DFT results

## unsupported (-201) nanosheet of 6 cation layers taken from the θ polymorph of Al2O3 (C2/m), indexed on a 11.8 × 2.9 × 5.6 Å cell, 2×1 cell, with 2 H2O taken up on each face per 41 Å² cell
r2SCAN+rVV10 results
remark: not checked against measurements
mean cation Bader charge in cation layer 1 (counted from the surface, mean of both faces): 2.50 e
mean cation Bader charge in cation layer 2 (counted from the surface, mean of both faces): 2.50 e
mean cation Bader charge in cation layer 3 (counted from the surface, mean of both faces): 2.50 e